First-principles data

Crystal	Space group	Theory	Formation energy per atom [eV/atom]
CaPbHfTiO₆	Pm	GGA-PBEsol	-2.92
MnTaO₄	C2/m	GGA-PBEsol	-2.44